Compound & Space group & Method & Remark & Energy of mixing ΔE$_{mix}$ (reference states: CaInN and ZnInN, both in space group P4/nmm) [meV/atom] \\
\hline
Ca$_3$ZnIn$_4$N$_4$ & #107 & PET-OMAD-S (machine-learned potential) & doubtful: the cell and its end members may not have kept one structure & 57.80 \\
CaZnIn2N2 & Imma & GAM & doubtful: the cell and its end members may not have kept one structure & 43.14 \\